Simulation summary

[r²SCAN] B3 BeS(110) surface: specific surface energy = 0.71 J/m²
[r²SCAN] MgTiN2 [P63/mmc], (10-10) surface: specific surface energy = 2.41 J/m²